Q: What does harmonic transition-state theory on optB88-vdW//rev-vdW-DF2 give for the reaction HI* → H* + I* on Al-terminated γ-TiAl(110) precovered with 7.3 I per nm² (periodic surface cell of 1.37 square nanometres) (remark: the same calculation in rev-vdW-DF2 missed its lab check on clean surfaces' barriers; the surface itself rearranges; the layer rearranges into a lower form than its reference; the layer has a lower arrangement that the search missed; counts from the reactant's rearranged layer; the search may have missed a lower arrangement of the layer; may include a further rebuilding of the surface)?
A: The log10 of the forward rate constant in s⁻¹ (200 °C) is 8.0, the log10 of the forward rate constant in s⁻¹ (300 °C) is 8.8 and the log10 of the forward rate constant in s⁻¹ (400 °C) is 9.4.

Q: What does harmonic transition-state theory on optB88-vdW//rev-vdW-DF2 give for RuOF4(ads) → RuOF3(ads) + F(ads) on Ru(0001) at a Si precoverage of 11.8 nm⁻² (periodic surface cell of 1.02 square nanometres) (remark: the same calculation in rev-vdW-DF2 missed its lab check on clean surfaces' barriers; the surface itself rearranges; an adsorbed state may be short-lived; it may split as it lands; the layer has a lower arrangement that the search missed; may be too fast, as any rise to the separated fragments isn't counted; further bonds break past the saddle)?
A: The log10 of the forward rate constant in s⁻¹ (200 °C) is 12.6, the log10 of the forward rate constant in s⁻¹ (300 °C) is 12.7 and the log10 of the forward rate constant in s⁻¹ (400 °C) is 12.8.